r²SCAN gives the (001) surface of Y5Ge6 (Cmmm) (ending in half a plane of Y2Ge4 over Y3Ge2) a tensile surface stress averaged over directions of 0.6 N/m.
r²SCAN gives the (103) facet of monoclinic PtSr₂Ge (P2₁/m) (top layer Sr0.5Pt0.5Ge0.5 (out of PtSr2Ge), then Sr1.5Pt0.5Ge0.5 (out of PtSr2Ge) and PtSr2Ge) a tensile surface stress averaged over directions of 0.4 N/m.